With DFT-r2SCAN, we obtain for a Ga atom (neighbours O at 1.81, 1.83 and 1.88 Å; H at 1.65 Å; nearest metal Ga at 3.11 Å; 1.65 Å from the defect) at an O vacancy holding one H (charge +1; as H on metal; the missing O was bonded to 3 In and 1 Ga; nearest metals Ga at 1.9 Å, In at 2.2 Å, In at 2.4 Å, In at 2.6 Å and Zn at 3.3 Å) in InGaZnO4 in a low-density amorphous state at 5.53 g/cm³ (remark: such values missed their lab check; a learned potential made the glass; includes a lasting rearrangement of the glass) a NQCC C_Q for Ga-71 of -14.5 MHz and a quadrupolar asymmetry parameter η_Q of 0.33. Calculations on a Ga atom (bonded to 4 O at 1.79 to 1.87 Å) in amorphous In-Ga-Zn oxide (In:Ga:Zn = 4:1:1) (defect-free, quenched sample 1) with DFT-r2SCAN (remark: such values missed their lab check; a learned potential made the glass) yield a NQCC C_Q for Ga-71 of 12.9 MHz and a quadrupolar asymmetry parameter η_Q of 0.47. With HSE06 on r2SCAN geometries, we obtain for a Ga atom (bonded to 4 O; 3.47 Å from the defect) at an O vacancy holding one H (charge +1; as H on metal; the missing O was bonded to 3 Ga; nearest metals Ga at 1.8 Å, Ga at 1.8 Å, Ga at 2.2 Å, Ga at 3.5 Å and Ga at 3.9 Å) in a-InGaO (In:Ga = 1:5) (remark: such values missed their lab check; a learned potential made the glass; the sign means little, as η is near 1) a NQCC C_Q for Ga-71 of -19.8 MHz. With LAK on r2SCAN geometries, we obtain for a Ga atom (bonded to 4 O; 3.56 Å from the defect) at interstitial H (charge -1; as a hydroxyl; nearest metals Zn at 2.3 Å, Zn at 2.4 Å, Ga at 2.5 Å, In at 2.7 Å and In at 3.0 Å) in amorphous In-Ga-Zn-O (In:Ga:Zn = 1:2:1) (remark: such values missed their lab check; a learned potential made the glass; metals trap two of the electrons, and in HSE06 such forms are almost never as stable as charge +1) a NQCC C_Q for Ga-71 of -9.2 MHz. With HSE06 on r2SCAN geometries, we obtain for a Ga atom (bonded to 4 O; 2.37 Å from the defect) at interstitial H (charge -1; as a hydroxyl; nearest metals Ga at 2.4 Å, In at 2.6 Å, In at 2.6 Å, In at 2.6 Å and In at 2.9 Å) in amorphous In-Ga-Zn-O (In:Ga:Zn = 2:2:1) (remark: such values missed their lab check; a learned potential made the glass; it may ionize in a larger cell; metals trap two of the electrons, and in HSE06 such forms are almost never as stable as charge +1) a NQCC C_Q for Ga-71 of -8.2 MHz. With HSE06 on r2SCAN geometries, we obtain for a Ga atom (neighbours O at 1.83, 1.84 and 1.84 Å; H at 1.68 Å; nearest metal Zn at 3.01 Å; 1.68 Å from the defect) at an O vacancy holding one H (charge -1; as H on metal; the missing O was bonded to 2 Ga and 1 Zn; nearest metals Zn at 1.6 Å, Ga at 1.8 Å, Zn at 3.0 Å, Ga at 3.2 Å and Zn at 3.3 Å) in a-GaZnO (Ga:Zn = 1:2) (remark: such values missed their lab check; a learned potential made the glass; metals trap two of the electrons, and in HSE06 such forms are almost never as stable as charge +1) a NQCC C_Q for Ga-71 of 15.2 MHz and a quadrupolar asymmetry parameter η_Q of 0.40. Calculations on a Ga atom (bonded to 5 O; 3.15 Å from the defect) at interstitial H (charge +1; as a hydroxyl; nearest metals Zn at 2.4 Å, Ga at 2.6 Å, Ga at 2.6 Å, Zn at 2.8 Å and Zn at 2.8 Å) in a-GaZnO (Ga:Zn = 5:1) with LAK on r2SCAN geometries (remark: such values missed their lab check; a learned potential made the glass) yield a NQCC C_Q for Ga-71 of -16.3 MHz. With HSE06 on r2SCAN geometries, we obtain for a Ga atom (bonded to 4 O; 3.76 Å from the defect) at interstitial H (charge +1; as a hydroxyl; nearest metals Ga at 2.4 Å, Ga at 2.6 Å, Ga at 2.6 Å, Ga at 3.1 Å and Ga at 3.4 Å) in amorphous Ga2O3 (remark: such values missed their lab check; a learned potential made the glass; includes a lasting rearrangement of the glass) a NQCC C_Q for Ga-71 of 38.5 MHz. With LAK on r2SCAN geometries, we obtain for a Ga atom (bonded to 4 O; 3.44 Å from the defect) at an O vacancy holding one H (charge -1; as H on metal; the missing O was bonded to 2 In and 1 Ga; nearest metals In at 1.4 Å, In at 1.9 Å, Ga at 2.2 Å, In at 3.4 Å and In at 3.4 Å) in amorphous In-Ga oxide (In:Ga = 2:1) (remark: such values missed their lab check; a learned potential made the glass; metals trap two of the electrons, and in HSE06 such forms are almost never as stable as charge +1) a NQCC C_Q for Ga-71 of -14.0 MHz. Calculations on a Ga atom (bonded to 4 O at 1.83 to 1.89 Å) (the highest in coupling of 3 such) in amorphous In-Ga-Zn-O (In:Ga:Zn = 2:1:1) (no defects, quench #6) with LAK on r2SCAN geometries (remark: such values missed their lab check; a learned potential made the glass) yield a NQCC C_Q for Ga-71 of 19.0 MHz. Calculations on a Ga atom (bonded to 4 O at 1.81 to 1.85 Å) in a-InGaO (In:Ga = 1:1) (no defects, quench #4) with r2SCAN with semicore states (remark: such values missed their lab check; a learned potential made the glass) yield a NQCC C_Q for Ga-71 of 13.7 MHz. Calculations on a Ga atom (bonded to 5 O; 3.97 Å from the defect) at an O vacancy (charge +2; the missing O was bonded to 1 In and 2 Ga; nearest metals Ga at 2.0 Å, Ga at 2.1 Å, In at 2.2 Å, Ga at 3.2 Å and In at 3.2 Å) in a-InGaO (In:Ga = 3:1) with DFT-r2SCAN (remark: such values missed their lab check; a learned potential made the glass) yield a NQCC C_Q for Ga-71 of -7.9 MHz and a quadrupolar asymmetry parameter η_Q of 0.57. With DFT-r2SCAN, we obtain for a Ga atom (bonded to 5 O; 2.35 Å from the defect) at interstitial H (charge -1; as a hydroxyl; nearest metals Ga at 2.3 Å, Ga at 2.4 Å, Ga at 2.5 Å, In at 2.5 Å and In at 2.8 Å) in amorphous In-Ga-Zn-O (In:Ga:Zn = 2:3:1) (remark: such values missed their lab check; a learned potential made the glass; it may ionize in a larger cell; metals trap two of the electrons, and in HSE06 such forms are almost never as stable as charge +1; the sign means little, as η is near 1) a NQCC C_Q for Ga-71 of 8.9 MHz and a quadrupolar asymmetry parameter η_Q of 0.97. With HSE06 on r2SCAN geometries, we obtain for a Ga atom (bonded to 4 O; 3.25 Å from the defect) at interstitial H (charge -1; as H on metal; nearest metals Ga at 1.7 Å, Ga at 1.8 Å, Ga at 3.2 Å, Ga at 3.3 Å and Ga at 3.6 Å) in amorphous Ga-Zn oxide (Ga:Zn = 2:1) (remark: such values missed their lab check; a learned potential made the glass; usually not the lowest form at this charge; includes a lasting rearrangement of the glass) a NQCC C_Q for Ga-71 of 24.4 MHz. With DFT-r2SCAN, we obtain for a Ga atom (bonded to 4 O; 3.67 Å from the defect) at an O vacancy holding one H (charge +1; as H on metal; the missing O was bonded to 3 In; nearest metals In at 1.8 Å, In at 2.2 Å, In at 2.3 Å, In at 3.2 Å and In at 3.6 Å) in amorphous In-Ga-Zn-O (In:Ga:Zn = 10:1:1) (remark: such values missed their lab check; a learned potential made the glass) a NQCC C_Q for Ga-71 of -11.0 MHz and a quadrupolar asymmetry parameter η_Q of 0.47. Calculations on a Ga atom (bonded to 5 O; 3.86 Å from the defect) at interstitial H (charge -1; as a hydroxyl; nearest metals Ga at 2.4 Å, Ga at 2.4 Å, Ga at 2.5 Å, In at 2.7 Å and In at 2.9 Å) in amorphous In-Ga-Zn oxide (In:Ga:Zn = 1:4:1) with HSE06 on r2SCAN geometries (remark: such values missed their lab check; a learned potential made the glass; metals trap two of the electrons, and in HSE06 such forms are almost never as stable as charge +1; includes a lasting rearrangement of the glass) yield a NQCC C_Q for Ga-71 of 10.2 MHz. With DFT-r2SCAN, we obtain for a Ga atom (bonded to 4 O; 3.05 Å from the defect) at an O vacancy holding two H (charge 0; as two H on metals; the missing O was bonded to 1 In, 1 Ga and 1 Zn; nearest metals Ga at 2.2 Å, Zn at 2.2 Å, In at 2.3 Å, Zn at 3.3 Å and Zn at 3.5 Å) in amorphous In-Ga-Zn-O (In:Ga:Zn = 1:3:6) (remark: such values missed their lab check; a learned potential made the glass) a NQCC C_Q for Ga-71 of 11.1 MHz and a quadrupolar asymmetry parameter η_Q of 0.53. Calculations on a Ga atom (bonded to 4 O at 1.82 to 1.92 Å) in amorphous In-Ga-Zn-O (In:Ga:Zn = 1:1:4) (no defects, quench #3) with LAK on r2SCAN geometries (remark: such values missed their lab check; a learned potential made the glass) yield a NQCC C_Q for Ga-71 of -16.4 MHz. Calculations on a Ga atom (bonded to 4 O; 3.44 Å from the defect) at an O vacancy (charge +2; the missing O was bonded to 2 In and 2 Zn; nearest metals Zn at 2.2 Å, In at 2.4 Å, In at 2.5 Å, Zn at 2.7 Å and Ga at 3.4 Å) in amorphous In-Ga-Zn-O (In:Ga:Zn = 3:1:1) with DFT-r2SCAN (remark: such values missed their lab check; a learned potential made the glass; the sign means little, as η is near 1) yield a NQCC C_Q for Ga-71 of -9.0 MHz and a quadrupolar asymmetry parameter η_Q of 0.93. With DFT-r2SCAN, we obtain for a Ga atom (bonded to 4 O; 3.88 Å from the defect) at an O vacancy (charge +2; the missing O was bonded to 2 Ga and 1 Zn; nearest metals Zn at 2.7 Å, Ga at 2.7 Å, Ga at 3.1 Å, Zn at 3.7 Å and Ga at 3.8 Å) in amorphous Ga-Zn oxide (Ga:Zn = 1:1) (remark: such values missed their lab check; a learned potential made the glass; the sign means little, as η is near 1) a NQCC C_Q for Ga-71 of -21.7 MHz and a quadrupolar asymmetry parameter η_Q of 0.90.